{"compound": "Rb3SbTe3Se", "space_group": "R3m, No. 160", "system": "(11-20) surface", "method": "r²SCAN+rVV10", "ionization potential [eV]": 3.79}
{"compound": "CsNa2LaBi2", "space_group": "Pmmn, No. 59", "method": "DFT-r2SCAN", "magnetic moment [μ_B/atom]": 0.00}
{"compound": "Sc2SnSiSe6", "space_group": "P-1", "method": "r²SCAN+rVV10", "ΔHf [eV atom⁻¹]": -1.21}
{"compound": "ZnCo4Fe6GeO16", "space_group": "Cm, No. 8", "method": "r²SCAN+U", "mass density [g/cm³]": 5.34, "decomposition energy ΔEd (compound minus competing phases) [meV/atom]": 33}
{"compound": "AgAlO2", "space_group": "I-42d, No. 122", "system": "(102) surface", "method": "DFT-r2SCAN", "E_surf [J m-2]": 1.46}
{"compound": "SrRu2Te5", "space_group": "P-1, No. 2", "method": "DFT-r2SCAN", "average volume per atom [Å3/atom]": 30.1}
{"compound": "moissanite-6H (SiC)", "system": "(11-20) surface", "method": "DFT-r2SCAN", "E_surf [J m-2]": 3.09, "experiment": "SiC (hexagonal, P63mc): mean surface energy 3 J/m²"}
{"compound": "SrTi3Ag5", "space_group": "I4/mmm, No. 139", "method": "DFT-r2SCAN", "average volume per atom [Å3/atom]": 20.4}
{"compound": "WAsO4", "space_group": "P1, No. 1", "method": "r²SCAN+rVV10", "mass density [g/cm³]": 5.86, "decomposition energy ΔEd (compound minus competing phases) [meV/atom]": 40, "E_coh per atom [eV atom⁻¹]": 5.68}
{"compound": "Mn2CrO6", "space_group": "P4_2/mnm, No. 136", "method": "r²SCAN+U", "mass density [g/cm³]": 5.12, "decomposition energy ΔEd (compound minus competing phases) [meV/atom]": 14}
{"compound": "CrAl", "space_group": "Pm-3m", "method": "DFT-r2SCAN", "mass density [g/cm³]": 4.51, "E_coh per atom [eV atom⁻¹]": 3.77, "electronic density of states at the Fermi level N(EF) [per eV per atom]": 0.342}
{"compound": "TcAu2Tl5", "space_group": "P4/nmm, No. 129", "method": "DFT-r2SCAN", "average volume per atom [Å3/atom]": 25.1}
{"compound": "Na4MgIn2TiS8", "space_group": "C2/m, No. 12", "method": "DFT-HSE06", "theoretical band gap [eV]": 2.00}
{"compound": "InSnSiN3", "space_group": "Pmn21", "method": "r²SCAN+rVV10", "ΔHf [eV atom⁻¹]": -0.48}
{"compound": "Y2Te3", "space_group": "Immm, No. 71", "system": "no spin", "method": "r²SCAN+rVV10", "average volume per atom [Å3/atom]": 34.9}
{"compound": "InGaGeTe", "space_group": "Pmma, No. 51", "method": "r²SCAN+rVV10", "B0 [GPa]": 47}
{"compound": "GaGe2Bi", "space_group": "I-42d, No. 122", "system": "(112) surface", "method": "r²SCAN+rVV10", "E_surf [J m-2]": 0.68}
{"compound": "MnP-type VAs", "space_group": "Pnma", "system": "no spin", "method": "DFT-r2SCAN", "average volume per atom [Å3/atom]": 15.2}
{"compound": "GaSe", "space_group": "Iba2, No. 45", "method": "vdW-DF-cx", "magnetic moment [μ_B/atom]": 0.00}
{"compound": "Fe9BeAl17", "space_group": "I4mm, No. 107", "method": "DFT-r2SCAN", "average volume per atom [Å3/atom]": 12.7}
{"compound": "Li3Sr2CaBi3", "space_group": "P6_3/mcm, No. 193", "method": "r²SCAN+rVV10", "magnetic moment [μ_B/atom]": 0.00}
{"compound": "Be4Ni3Al5O16", "space_group": "P-1, No. 2", "method": "DFT-HSE06", "remark": "the magnetic order is undecided", "maximum on-site magnetic moment [μ_B]": 0.85, "magnetisation μ0M [T]": 0.15, "energy by which FM order is favored over the best competing order [meV per magnetic atom]": 0.0}
{"compound": "Ta7B2", "space_group": "Cmmm, No. 65", "method": "DFT-r2SCAN", "average volume per atom [Å3/atom]": 15.0}
{"compound": "Tb2FeGa8", "space_group": "P4/mmm, No. 123", "method": "DFT-r2SCAN", "rigidity modulus [GPa]": 52, "elastic modulus [GPa]": 127}
{"compound": "Cu3Se2", "space_group": "P-42_1m, No. 113", "method": "r²SCAN+rVV10", "mass density [g/cm³]": 6.79, "E_coh per atom [eV atom⁻¹]": 3.74, "electronic density of states at the Fermi level N(EF) [per eV per atom]": 0.785, "experiment": "density 6.59 g/cm³ (umangite, X-ray density)"}
{"compound": "ZrRuF8", "space_group": "P2/m, No. 10", "method": "r²SCAN+rVV10", "average volume per atom [Å3/atom]": 13.1}
{"compound": "Cs5Au6", "space_group": "P4/mmm, No. 123", "method": "DFT-r2SCAN", "rigidity modulus [GPa]": 10, "elastic modulus [GPa]": 25}
{"compound": "Ru3Pt3Ga", "space_group": "R-3m", "system": "no spin", "method": "DFT-r2SCAN", "average volume per atom [Å3/atom]": 14.3}
{"compound": "CoBr2", "space_group": "Ibam", "method": "r²SCAN+U", "ΔHf [eV atom⁻¹]": -0.66, "experiment": "CoBr2 (C6, P-3m1): formation enthalpy -220.9 kJ/mol (298 K)"}
{"compound": "TiMoCo2Ge2", "space_group": "I-42d", "system": "(102) surface, no spin", "method": "r²SCAN+rVV10", "E_surf [J m-2]": 2.86}
{"compound": "Li6Nb4Mn5H30", "space_group": "C2/m", "system": "(50-1) surface", "method": "DFT-r2SCAN", "E_surf [J m-2]": 0.61}
{"compound": "CrThS3", "space_group": "Pnma", "method": "r²SCAN+rVV10", "magnetic moment [μ_B/atom]": 0.00}